Computed values

the gas-phase reaction NI → N + I | ωB97M(2)//PBE0-D3(BJ) (remark: not checked against measurements) | BDE_298 148.5 kJ/mol
amorphous ternary oxide containing indium and zinc in a mole ratio of 1 to 1, Zn atom (bonded to 5 O; 2.75 Å from the defect) at an O vacancy holding one H (charge +1; as H on metal; the missing O was bonded to 3 In and 1 Zn; nearest metals Zn at 1.9 Å, In at 2.2 Å, In at 2.6 Å, In at 2.7 Å and Zn at 2.7 Å) | DFT (r2SCAN) (remark: such values missed their lab check; a learned potential made the glass) | nuclear quadrupole coupling constant C_Q of ⁶⁷Zn -16.2 MHz | quadrupolar asymmetry parameter η_Q 0.76
Pca2₁ Hf0.5Zr0.5O2 with La on 3.12% and Ta on 3.12% of the cation sites, stress-free, one quasi-random Hf15Zr15LaTaO64 cell, uniform polarization reversal through the tetragonal structure | HSE06 on r2SCAN+rVV10 geometries | calculated band gap E_g (at the transition state) 5.47 eV
the reactant complex of the gas-phase ligand exchange WH2Cp2 + Al(CH3)3 → WH(CH3)Cp2 + AlH(CH3)2, singlet | ωB97M-V//ωB97X-D3(BJ) (remark: not checked against measurements) | 298 K enthalpy referenced to the isolated reactants -73.7 kJ/mol